## WMo2Ge6 (No. 69), (001) surface, 14.0 Å film
DFT (PBEsol) results
density of electronic states g(E) within roughly 0.2 eV on either side of the Fermi level: 0.609 states/eV per atom